Computed values

crystal  symmetry  theory  result
In5Zn  P-6m2, no. 187  r²SCAN  bare Drude plasma energy 9.08 eV; lowest unscreened intraband plasma energy over electric-field directions 8.50 eV; lowest volume plasmon energy Ep 11.11 eV; quasi-static Q_LSPR (−ε1/ε2) at 633 nm 3.7; solar absorptance of an opaque sample 8 %; T_lum (film thickness 10 nm) 15 %
AlMn3Y2  R-3m, no. 166  r²SCAN  formation energy per atom -0.2 eV/atom
MoPd2Cu  P4/mmm  r²SCAN  nearest-neighbour Pd–Cu distance 2.64 Å; smallest molybdenum–molybdenum separation d_min 2.74 Å
Pd2KRb3As2  Pm, no. 6  r2SCAN+rVV10  plasma frequency ωp 1.87 eV; square root of the mean-square Fermi velocity 3.60 ×10⁵ m/s; electrical resistivity times electron MFP 54.3 ×10⁻¹⁶ Ω m²; lowest plasma frequency ωp 0.37 eV; maximum plasma energy ħω_p 3.12 eV; product of resistivity and electron mean free path along the most favourable axis 20.0 ×10⁻¹⁶ Ω m²
Rh8LaSr3  R3m, no. 160  r²SCAN  V/N 19 Å^3/atom
MoFeCl6  P-31c, no. 163  r2SCAN+U+rVV10  average iron spin moment with its induced spin polarisation included 5 μ_B; average molybdenum spin moment with its induced spin polarisation included 3 μ_B
BiLaGeO5  Pbca, no. 61  r2SCAN shifted to the HSE06 gap  long-wavelength refractive index 2.00; electronic part of the relative permittivity (εel) 3.98; refractive index at a wavelength of 589 nm 2.04; double refraction at long wavelengths 0.016; optical anisotropy Δn (589 nm) 0.016; Abbe number (νd) 31
Au3Y2Si2  C2/m, no. 12  r²SCAN  DOS at EF 0.28 per eV per atom